| compound | space group | case | method | remark | cell spin magnetic moment [Bohr magnetons] |
|---|---|---|---|---|---|
| Cd4Al6O12Te | I-43m | neutral Cd vacancy, 46-atom cell | r2SCAN | doubtful | 0.000 |
| orthorhombic RbHg$_{2}$InTe$_{4}$ | I222, orthorhombic | Hg$_{\mathrm{In}}^{0}$, 32 atoms per supercell | DD-r2SCANH | doubtful | 1 |